Calculated properties

## a-InGaZnO4 obtained at a quenching rate of 3 K ps⁻¹, O atom (bonded to 2 In and 2 Zn; 2.96 Å from the defect) at an O vacancy (charge +2; the missing O was bonded to 2 In, 1 Ga and 1 Zn; nearest metals In at 2.3 Å, Zn at 2.4 Å, In at 2.4 Å, Ga at 2.7 Å and Zn at 3.2 Å)
DFT-r2SCAN results
remark: not checked against measurements; a learned potential made the glass; without the cell's charged background, about 0.2 eV higher per unit of positive charge; with the core hole its sign may differ
initial-state O 1s core-level binding energy shift relative to the O average in the defect-free film: 0.87 eV
change in the atom's initial-state O 1s binding energy on introducing the defect: 0.54 eV

## methylated amorphous SiO2 with 2.8 Si-CH3/nm² and 1.4 OH/nm² (model of SiOCH), reaction O-H* + Ti(NMe2)4 → O-Ti(NMe2)3* + HNMe2 (Ti(NMe2)4 = tetrakis(dimethylamido)titanium), lateral cell area 1.45 nm², under 10 Pa of gas
transition-state theory on optB88-vdW//r²SCAN+rVV10 results
remark: r2SCAN+rVV10 missed its lab check on sticking probabilities; an upper limit; no saddle was found; one patch of a glass that a learned potential made; the slab may have a lower form
log10(net TOF / s⁻¹) at 150 °C, without competing reactions: 4.2
log10(net TOF / s⁻¹) at 250 °C, without competing reactions: 4.2
log10(net TOF / s⁻¹) at 350 °C, without competing reactions: 4.1
log10(net TOF / s⁻¹) at 450 °C, without competing reactions: 4.1

## N2 on clean Ru(0001), associative (non-dissociative) adsorption at 0.99 nm⁻²
RPBE results
minimum N-Ru distance between adsorbate N and surface Ru: 1.99 angstrom

## m-HfO2 (011) slab in vacuum (P21/c, 8 cation layers), 37 Å² surface cell, 1 H2O added to each of the top and bottom faces
PBEsol on r²SCAN+rVV10 geometries results
remark: not checked against measurements
E_rel w.r.t. monoclinic P21/c bulk and H2O(g) at 0 K: 202.7 meV per cation

## bare Mo(110), reaction [C2H5O]* + Mo(NtBu)2(NMe2)2 → NMe2* + [C2H5O]Mo(NtBu)2(NMe2) (Mo(NtBu)2(NMe2)2 = bis(tert-butylimido)bis(dimethylamido)molybdenum) at a full inhibitor layer of ethanol (bound by EtOH → C2H5O* + ½ H2; 5.9 per nm²), less one molecule per cell,, 1.54 nm² cell
optB88-vdW//r²SCAN+rVV10 results
remark: not checked against measurements; a lower path may exist; an unconfirmed saddle; the reference layer relaxed to a lower form
ΔE‡ relative to the separated reactants: 1.87 eV
reaction barrier from the adsorbed state: 2.84 eV

## diamond cubic silicon, substitutional Ti atom
DFT-r2SCAN results
r_min(Ti–Si), charge state q = 0: 2.46 angstrom
displacement of Ti from the lattice site in charge state 0: 0.23 angstrom

## Si vacancy on Ni/Si-terminated fluorite NiSi2(110), ideal bulk termination
DFT-r2SCAN results
remark: not checked against measurements; this ideal face wouldn't be stable in equilibrium
Vineyard pre-exponential factor of the jump rate along [-110]: 42 THz
imaginary frequency of the transition state for diffusion along [-110] (absolute value): 2.5 THz

## 4H-silicon carbide, defect pair of a N-on-C substitution and a F-on-C substitution, 4H polytype, charge +1, spin 1/2, on the hexagonal site of C and the quasi-cubic site of C, about C1 symmetry, nucleus: F with 1 Si at 1.61 Å, part of the defect, 2.24 Å from the atom with the most spin
DFT-HSE06 results
remark: this charge is never the stable one
integrated spin magnetization in the atom's Voronoi volume: 0.053 electrons
s-projected spin magnetization within the atom's PAW sphere: 0.002 electrons
atomic p spin population ρ_p (PAW sphere): 0.017 electrons